Computed values

At the LAK ΔSCF on r2SCAN geometries level, an O atom (neighbours Zn at 1.99 Å (which has 4 O), Zn at 2.01 Å (3 O), In at 2.10 Å (4 O), Zn at 2.32 Å (4 O); 2.94 Å from the defect) at interstitial H (charge -1; as H on metal; nearest metals Zn at 1.6 Å, In at 2.0 Å, In at 2.7 Å, Zn at 2.7 Å and Zn at 2.8 Å) in In-Zn-O in the amorphous phase (In:Zn at. ratio 1:1) (remark: not checked against measurements; a learned potential made the glass; usually not the lowest form at this charge; includes a lasting rearrangement of the glass; without the cell's charged background, about 0.2 eV higher per unit of positive charge) shows an O 1s binding energy relative to the average for oxygen in the defect-free film of 0.17 eV.

At the ωB97X-D3(BJ) level, the vapor-phase oxidative addition (OA) step IrCl(CO)₂ + CH₃CH₂I → Ir(C₂H₅)ClI(CO)₂ shows a Hirshfeld (stockholder) charge of iridium in the product of 0.21 e.

At the ωB97M-V/SMD//B3LYP-D4 level, the cleavage of the Si–N bond by HF in water for the SiF₃-N(CH₃)₂ cluster model of SiCN (plus 3 explicit H2O, etchant conc. 1 M, proceeding associatively) (remark: this method missed its lab check; no saddle was found, so a constrained structure stands in for it) shows an electronic energy of TS4 (Si–N bond cleavage) relative to the separated reactants of -83.9 kJ mol⁻¹.

At the RPBE//r2SCAN+rVV10 level, the reaction Ti* + GeCl4(g) → [1 Ge in Ti's place]* + TiCl4(g) at a top Ti atom (originally bonded to 5 O) on bare rutile TiO2(110) (1.15 nm² cell) (remark: not checked against measurements; sensitive to the slab's thickness) shows a ΔE_conv of 0.88 eV.

According to r2SCAN+rVV10, polar orthorhombic (Pca21) ZrO2 with Ga on 6.25% of the cation sites and compensating vacancies on 1.56% of the O sites (clamped to the polar phase's (111) plane at -1% biaxial strain, in its own lowest orientation, one quasi-random Zr30Ga2O63 cell) (remark: the best-oriented polar phase is strongly distorted) has a mean Ga charge state from Bader partitioning, positive for electron loss of 2.00 e, a mean Zr charge state from Bader partitioning, positive for electron loss of 2.69 e and a mean O charge state from Bader partitioning, positive for electron loss of -1.34 e.

At the PBEsol on rescaled r2SCAN geometries level, a suspended 0.61 nm diameter [100]-oriented nanowire of rhodium silicide (Pnma) (modeled as a periodic Rh₆Si₆ cell of 12 atoms) (remark: functionals differ widely on its moments) shows a largest local magnetic moment on any atom of 0.00 μB.

At the rev-vdW-DF2 level, an ordered monolayer of the carboxylic acid C7H6O2 (R-COOH → RCOO* + ½ H2, R = phenyl) on clean gold (111) surface (remark: this kind of calculation missed its lab check; without the herringbone reconstruction) shows a grafting density σ with minimum energy per molecule (σ = 3.43, 3.92 or 4.58) of 4.58 molecules/nm².

At the r2SCAN molecular dynamics level, the O primary knock-on atom (PKA) in hafnium oxide (monoclinic P2_1/c baddeleyite structure with a < b < c and β = 99°, CN = 3 (Hf), 192-atom cell, 0 K, knock-on direction [0.56 1 0.7], 55° off aiming at a bonded neighbour, line of flight 0.8 Å from the O atom 2.7 Å in front) shows a max. KE of any other atom (E_PKA = 32.6 eV) of 4.8 eV and a max. KE of any other atom (E_PKA = 35.7 eV) of 5.3 eV.

According to HSE06 on r2SCAN geometries, Zn₂SnO₄ (P₄₁₂₂) with 12.5% of the Zn sites occupied by W (3.1×10²¹ cm⁻³) (periodically repeated neutral dopants, site with 6 O neighbors and point symmetry 2, r2SCAN lattice constants of the pristine host, no SOC) (remark: not checked against measurements; unreliable, as the coarse k-mesh may polarize the carriers falsely) has a magnetic moment per dopant atom of 2.98 μB, an on-site magnetic moment of tungsten of 2.33 μB and a contribution of W's neighbours to the magnetic moment of 0.12 μB.

At the LAK on r2SCAN geometries level, an O atom (bonded to 2 In and 1 Zn; 3.67 Å from the defect) at an O vacancy with one H 4.0 Å away (charge -1; as H on metal; the missing O was bonded to 1 In, 1 Ga and 1 Zn; the metals nearest to the vacant site are Ga at 1.4 Å, In at 1.7 Å, Zn at 2.2 Å, Zn at 3.3 Å and In at 3.5 Å) in am-InGaZnO₄ (remark: such values missed their lab check; a learned potential made the glass; metals trap two of the electrons, and in HSE06 such forms are almost never as stable as charge +1) shows a C_Q(¹⁷O) of 4.25 MHz.

At the DFT (r2SCAN) level, an O atom (of a hydroxyl; neighbours Ga at 1.88 Å (which has 4 O), Ga at 1.92 Å (4 O); H at 0.976 Å; 0.98 Å from the defect) at an O vacancy holding two H (charge +2; as one H on metal and a hydroxyl; the missing O was bonded to 3 Ga; nearest metals Ga at 1.8 Å, Ga at 1.9 Å, Ga at 2.3 Å, Ga at 3.0 Å and Ga at 3.7 Å) in am-Ga₂O₃ (remark: not checked against measurements; a learned potential made the glass; without the cell's charged background, about 0.2 eV higher per unit of positive charge; with the core hole its sign may differ) shows an initial-state chemical shift of the O 1s binding energy from its mean in the defect-free film of 1.35 eV and a ΔEB(O 1s, initial state) with respect to the same site in the defect-free cell of 2.10 eV.

At the TASK level, oxygen interstitial near the heterointerface of an amorphous HfO₂ film on amorphous SiO₂ (depth of 4.0 Å in amorphous SiO₂ from interface 1, 2 O neighbor(s) in charge state +2, 3 Hf neighbor(s) in charge state -2) (remark: one site in one model; the defect moves or rebonds away from this site; not converged with the cell's size; its depth differs with its charge; the same calculation in HSE06 missed its lab check) shows a thermodynamic charge-state transition energy (0/-2) measured from the valence band top of amorphous HfO₂ of 0.67 eV.

According to optB88-vdW//rev-vdW-DF2, the dissociation of adsorbed CH₃CH₂OH into adsorbed CH₃CH₂O and H on CH₂CHCH₂-precovered Rh(111) (3.0 CH₂CHCH₂ per nm²) (1.01 nm² surface supercell) (remark: the same calculation in rev-vdW-DF2 missed its lab check on clean surfaces' barriers) has a forward activation barrier from the adsorbed reactant of 0.73 eV and a reverse Ea relative to isolated adsorbed products of 0.85 eV.

According to DFT (r2SCAN), grain-boundary Sb in bcc Mo, S3 (112)[11̄0] symmetric tilt boundary (energetically preferred site, 0.73 nm² of boundary area per solute atom) has a distance from the Sb solute to the nearest Mo atom of 2.79 Å, a Sb solute charge from Bader analysis of -0.51 e and an atomic volume of the Sb solute (Voronoi) of 17.0 Å³.

At the DD-PBE0 on HSE06 geometries level, the complex formed by F replacing O and Hf replacing Al in θ-alumina (C2/m) (charge state -1, S = 1/2, at the O site coordinated by 3 Al (mean bond length 1.83 Å) and the Al site coordinated by 6 O (mean bond length 1.93 Å), approximately C1 symmetry) shows a spin population summed over all Al atoms of 0.28 electrons, a spin population summed over all F atoms of 0.05 electrons, a spin population summed over all Hf atoms of 0.45 electrons and a spin population summed over all O atoms of 0.22 electrons.

According to ωB97M-V//ωB97X-D3(BJ), the vapor-phase conversion of Ti(CH₃)₂I₂ and Al(CH₃)₃ into Ti(CH₃)₃I and Al(CH₃)₂I by exchange of ligands (remark: not checked against measurements) has a ΔrH(298 K) of 12.5 kJ mol⁻¹, a ΔG of reaction at 100 °C and 1 bar of 6.4 kJ mol⁻¹, a ΔG of reaction at 200 °C and 1 bar of 4.8 kJ mol⁻¹, a ΔG of reaction at 300 °C and 1 bar of 3.2 kJ mol⁻¹ and a ΔG of reaction at 400 °C and 1 bar of 1.6 kJ mol⁻¹.

At the DFT (r2SCAN) level, a Zn atom (bonded to 4 O; 3.77 Å from the defect) at an O vacancy holding two H (charge +2; as one H on metal and a hydroxyl; the missing O was bonded to 4 Zn; nearest metals Zn at 1.9 Å, Zn at 1.9 Å, Zn at 2.0 Å, Zn at 2.0 Å and Ga at 3.6 Å) in amorphous multicomponent oxide with In, Ga and Zn cations in a mole ratio of 5:1:6 (remark: such values missed their lab check; a learned potential made the glass) shows a C_Q (e²qQ/h) of ⁶⁷Zn of 9.3 MHz and an EFG asymmetry parameter η of 0.14.

At the harmonic transition-state theory on r2SCAN+rVV10//rev-vdW-DF2 level, the reaction COH* → OH* + C* on Al/Cu-terminated η2-CuAl(001) (axes b < c < a) (remark: the same calculation in rev-vdW-DF2 missed its lab check on barriers) shows a decadic logarithm of the forward rate coefficient in s⁻¹ at 200 °C of 12.3, a decadic logarithm of the forward rate coefficient in s⁻¹ at 300 °C of 12.4, a decadic logarithm of the forward rate coefficient in s⁻¹ at 400 °C of 12.6 and a log10 of the backward rate constant in site⁻¹ s⁻¹ at 300 °C and unit coverages of -1.3.

At the PBEsol ΔSCF on r2SCAN geometries level, the complex formed by Al replacing Hf and Sr replacing Hf in ordered Hf₀.₅Zr₀.₅O₂ (Pc) (polar orthorhombic phase, Hf and Zr in alternate (001) planes, charge -3, atom: Sr with 8 O at 2.34 to 3.06 Å, part of the defect) (remark: such values missed their lab check, which had only other elements) shows a Sr 3d core-level binding energy shift relative to substitutional Sr on the Hf site in charge state -2 of 0.19 eV.

According to HSE06 ΔSCF on r2SCAN geometries, a metal with a share of the trapped electrons at interstitial H (charge -1; with two electrons trapped on metals) in amorphous multicomponent oxide with In, Ga and Zn cations in a mole ratio of 2:3:1 (remark: not checked against measurements; a learned potential made the glass; some sites may ionize in a larger cell; some sites aren't minima in HSE06; some sites include a lasting rearrangement of the glass; most sites are probably less stable than at charge +1) has a dispersion (1 s.d.) of indium 3d core-level shifts among the 33 such sites occupied by indium of 0.37 eV.

At the G0W0@ωB97X-D3(BJ)//ωB97X-D3(BJ) level, gaseous SnCl3(SMe) (name: trichloro(methanethiolato)tin) (remark: not checked against measurements) shows a binding energy of occupied level 8, counted from the highest, with levels of like energy grouped of 14.1 eV, a binding energy of occupied level 9, counted from the highest, with levels of like energy grouped of 15.8 eV, a binding energy of occupied level 10, counted from the highest, with levels of like energy grouped of 17.1 eV, a binding energy of occupied level 11, counted from the highest, with levels of like energy grouped of 21.2 eV, a binding energy of occupied level 12, counted from the highest, with levels of like energy grouped of 24.9 eV and a binding energy of occupied level 13, counted from the highest, with levels of like energy grouped of 25.0 eV.

At the transition-state theory on RPBE with r2SCAN+rVV10's prefactor level, one Ru adatom on the Ag(111) surface biaxially compressed by 1.5% (remark: not checked against measurements; only a scale, as the barrier is under 3 kT) shows a jump rate per path along the easiest diffusion direction at 25 °C of 1e+12 s⁻¹, a jump rate per path along the easiest diffusion direction at 100 °C of 1.1e+12 s⁻¹, a jump rate per path along the easiest diffusion direction at 250 °C of 1.3e+12 s⁻¹ and a jump rate per path along the easiest diffusion direction at 400 °C of 1.3e+12 s⁻¹.

According to r2SCAN-D4//ωB97X-D3(BJ), the post-reaction complex of the ligand exchange Al(C₂H₅)₂Cl + Zn(C₂H₅)₂ → Al(C₂H₅)₃ + Zn(C₂H₅)Cl in the gas phase (total electron spin 0) (remark: not checked against measurements) has an enthalpy relative to the separated reactants at 298 K of -69.2 kJ mol⁻¹.

According to RPBE//r2SCAN+rVV10, the reaction InCl(g) → InCl* (adsorption of a growth species) on bare GaAs(110) (surface cell area 1.35 nm²) (remark: not checked against measurements) has an adsorption energy E_ads (negative if bound) of -0.51 eV.